DFT results

- IrAlO4 in P21/c: r²SCAN mean distance from Al to its 6 nearest neighbours 1.896 Å
- ScAlTaNbO8 in Cm, No. 8: r²SCAN mean distance from Al to its 6 nearest neighbours 1.955 Å, mean distance from Sc to its 6 nearest neighbours 2.076 Å
- AlGaBi2O8 in Immm, No. 71: r²SCAN mean distance from Al to its 6 nearest neighbours 1.940 Å